Computed values

[HSE06 hybrid DFT] monoclinic Ga3In3Sc2N8 in Cm: calculated max. energy gap near EF = 2.220 eV, calculated ε(lowest unoccupied) − ε(highest occupied) = 2.220 eV